Calculated properties

compound & theory & remark & result \\
\hline
Fe₇₃Ta₁₂B₁₅ glass (at.%) & r2SCAN meta-GGA & a learned potential made the glass & density 9.187 g/cm³; mean coordination 12.4; mean bond length 2.551 Å; formation energy 0.0542 eV/atom \\
amorphous In₂₀Ge₅Sb₄₅S₃₀ (at.%) & r2SCAN+rVV10 & a learned potential made the glass & density 5.387 g/cm³; Young's modulus 35.8 GPa; mean coordination 3.29; mean bond length 2.722 Å; formation energy -0.179 eV/atom \\
amorphous (Ta₂O₅)₀.₇(La₂O₃)₀.₃ & r2SCAN+rVV10 & a learned potential made the glass & density 7.524 g/cm³; Young's modulus 93.8 GPa; mean coordination of the cations 6.32; mean bond length 2.167 Å; formation energy -3.29 eV/atom \\
amorphous (SiO₂)₀.₆₆₇(P₂O₅)₀.₂(K₂O)₀.₁₃₃ & r2SCAN+rVV10 & a learned potential made the glass & density 2.374 g/cm³; Young's modulus 45.9 GPa; mean coordination of the cations 4.63; mean bond length 1.984 Å; formation energy -2.68 eV/atom \\
amorphous (SiO₂)₀.₆₂₁(Y₂O₃)₀.₂₁₄(Al₂O₃)₀.₁₆₆ & r2SCAN+rVV10 & a learned potential made the glass & density 3.491 g/cm³; Young's modulus 94.3 GPa; mean coordination of the cations 4.90; mean bond length 1.953 Å; formation energy -3.30 eV/atom \\
amorphous Ge36Sb14S50 & r2SCAN+rVV10 & a learned potential made the glass & density 3.881 g/cm³; Young's modulus 31.6 GPa; mean coordination 2.87; mean bond length 2.405 Å; formation energy -0.164 eV/atom \\
amorphous Al₀.₅Hf₀.₅O₀.₇N₀.₇ & r2SCAN+rVV10 & a learned potential made the glass & density 6.932 g/cm³; Young's modulus 164 GPa; mean coordination of the cations 4.96; mean bond length 2.009 Å; formation energy -2.44 eV/atom \\
amorphous (TiO₂)₀.₇₃(PbO)₀.₂₇ & r2SCAN+rVV10 & a learned potential made the glass & density 5.509 g/cm³; Young's modulus 83.9 GPa; mean coordination of the cations 5.70; mean bond length 2.114 Å; formation energy -2.92 eV/atom \\
amorphous Sb29Ge11Se35Te25 & r2SCAN+rVV10 & a learned potential made the glass & density 5.284 g/cm³; Young's modulus 21.2 GPa; mean coordination 2.65; mean bond length 2.679 Å; formation energy -0.106 eV/atom \\
Fe₆₉B₃₁ glass (at.%) & r2SCAN meta-GGA & a learned potential made the glass & density 7.117 g/cm³; mean coordination 11.8; mean bond length 2.399 Å; formation energy -0.0218 eV/atom \\
amorphous (ZnO)₀.₃₅(SiO₂)₀.₃(WO₃)₀.₂(SnO₂)₀.₁₅ & r2SCAN+rVV10 & a learned potential made the glass & density 4.824 g/cm³; Young's modulus 64.0 GPa; mean coordination of the cations 4.48; mean bond length 1.862 Å; formation energy -2.21 eV/atom \\
amorphous Ta50Ba25Bi25 oxide & r2SCAN+rVV10 & a learned potential made the glass & density 7.377 g/cm³; Young's modulus 54.7 GPa; mean coordination of the cations 6.10; mean bond length 2.307 Å; formation energy -2.77 eV/atom \\